| Compound | Case | Functional | Result |
|---|---|---|---|
| HCOOH* dissociation to COOH* and H* on the Ru(0001) surface at a Cp precoverage of 1.3 nm⁻² | supercell area of 1.59 nm² | RPBE//rev-vdW-DF2 | forward barrier Ea,fwd, referenced to the adsorbed reactant 0.56 eV; reverse Ea relative to isolated adsorbed products 1.12 eV |
| the reaction MoO2(acac)2* → MoO2(CH3C(O)CC(CH3)O)(acac)* + H* on Mo(110) precovered with 3.4 C2H5 per nm² | 1.75 nm² cell, acac: acetylacetonate | RPBE//rev-vdW-DF2 | forward barrier Ea,fwd, referenced to the adsorbed reactant 0.76 eV; transition-state energy relative to the gas-phase reactant -0.15 eV; coverage-induced shift of the transition-state energy from its clean-surface value, both relative to the gas phase 1.89 eV |